First-principles data

## orthorhombic SrCu2Se2 (Fddd)
r²SCAN results
electron effective mass along [010]: 0.14 m₀
electron effective mass along a: 0.16 m₀
c-axis electron effective mass: 0.17 m₀

## orthorhombic SbI2Cl (Imm2)
r²SCAN+rVV10 results
c-axis electron effective mass: 0.15 m₀
electron effective mass along a: 1.6 m₀
electron effective mass along [010]: 12 m₀

## Ag3SnF7 (Cm)
r²SCAN results
effective electron mass at 3° to the a* axis: 0.42 m₀
electron effective mass along [010]: 0.48 m₀
effective mass m_n* for electrons 3° away from the c axis: 0.50 m₀

## monoclinic C24H22Mn3N28 (C2)
r²SCAN+rVV10 results
c-axis electron effective mass: 8.3 m₀
electron effective mass along [010]: 15 m₀
conduction-band effective mass along the bc-plane normal: 44 m₀